| Crystal | Space group | Case | Method | Remark | Shortest Cl-Ti distance [Å] | Shortest Cl-Al distance [Å] | Distance of Cl from the nearest ideal Al site (a vacated one) [Å] |
|---|---|---|---|---|---|---|---|
| tetragonal TiAl | P4/mmm | Cl bound to the Ti vacancy, Cl coordination: 4 Ti + 4 Al, one Al atom shifted from Al site to Ti site | r2SCAN meta-GGA | run without spin, though r2SCAN would give the crystal moments | 2.43 | 2.99 | 0.78 |